| crystal | system | functional | remark | ΔEB(O 1s, initial state) with respect to the pristine-film O average [eV] | initial-state O 1s core-level shift (CLS) from the same atom's binding energy in the pristine structure [eV] |
|---|---|---|---|---|---|
| amorphous-phase InGaZnO4 | O atom (of a hydroxyl; neighbours Zn at 2.02 Å (which has 5 O), Zn at 2.06 Å (5 O), In at 2.22 Å (6 O); H at 0.973 Å; 0.97 Å from the defect) at interstitial H (charge -1; as a hydroxyl; nearest metals Zn at 2.4 Å, Zn at 2.5 Å, Ga at 2.5 Å, Ga at 2.5 Å and In at 2.8 Å) | r²SCAN | not checked against measurements; a learned potential made the glass; metals trap two of the electrons, and in HSE06 such forms are almost never as stable as charge +1; without the cell's charged background, about 0.2 eV higher per unit of positive charge; with the core hole its sign may differ | 0.41 | 0.54 |